DFT results

O3-LiMoO2 was studied in DFT-PBEsol, where its cell volume per atom equals 8.8 Å³/atom.
Within DFT-r2SCAN, spinel CuZr2S4 is found to have a cell volume per atom of 20.1 Å³/atom.
Within DFT-HSE06, BaRu2O6 (P-31m) is found to have a cell volume per atom of 14.8 Å³/atom.
LiCu3 (I4/mmm) was studied in DFT-r2SCAN, where its cell volume per atom equals 11.6 Å³/atom.